Computed values

- Ba2 Ga5 Sn1 Sr3 (space group No. 187), neutral interstitial Ba (Ba<sub>i</sub>), 33-atom cell, from the pure elements: DFT-PBEsol defect formation energy 2.98 eV
- PdAg2 (space group Pnma), neutral Ag vacancy (site 2 of 2), 36-atom cell, Pd-rich: r2SCAN+D3(BJ) (remark: doubtful: it includes the strain energy of another functional's geometry) defect formation energy 1.22 eV
- Au1 Ni4 Tb1 (space group No. 216), neutral Tb vacancy (VTb), 24-atom cell, from the pure elements: DFT-PBEsol defect formation energy 5.58 eV
- Cu1 Pt9 Zn2 (space group No. 123), neutral Cu-on-Pt antisite (CuPt) (site 1 of 4), 48-atom cell, from the pure elements: DFT-HSE06 (remark: doubtful: it includes the strain energy of another functional's geometry) defect formation energy 0.22 eV
- Al1 As5 In6 P2 (space group No. 8), neutral In vacancy (VIn) (site 3 of 6), 42-atom cell, from the pure elements: rMS-RPBEl (remark: doubtful: it includes the strain energy of another functional's geometry) defect formation energy 3.22 eV
- Ta1 W4 (space group No. 87), neutral Ta vacancy (VTa), 25-atom cell, Ta-rich: DFT-r2SCAN defect formation energy 5.01 eV
- C1 Ga1 Nb1 Ti1 (space group No. 186), neutral Ti-on-Nb antisite (TiNb), 32-atom cell, from the pure elements: DFT-PBEsol defect formation energy -0.36 eV
- Au1 Sn2 Zr6 (space group No. 157), neutral Zr vacancy (VZr) (13-fold site), 27-atom cell, from the pure elements: r2SCAN+SOC (remark: doubtful: it includes the strain energy of another functional's geometry) defect formation energy 3.13 eV
- Co6Ga5Al (space group Cmmm), neutral Ga vacancy (site 2 of 3), 36-atom cell, from the pure elements: DFT-HSE06 (remark: doubtful: it includes the strain energy of another functional's geometry) defect formation energy 1.51 eV
- In4Al3PAs6 (space group R3m), neutral In interstitial, 42-atom cell, from the pure elements: DFT-PBEsol defect formation energy 2.86 eV
- barium titanate (BaTiO<sub>3</sub>) (space group No. 6), neutral Ba vacancy (VBa), 30-atom cell, from the pure elements: WC (remark: doubtful: it includes the strain energy of another functional's geometry) defect formation energy 9.65 eV
- Ga2 Pt2 Sr1 Y1 (space group No. 12), neutral Sr vacancy (VSr), 24-atom cell, from the pure elements: DFT-HSE06 (remark: doubtful: it includes the strain energy of another functional's geometry) defect formation energy 3.31 eV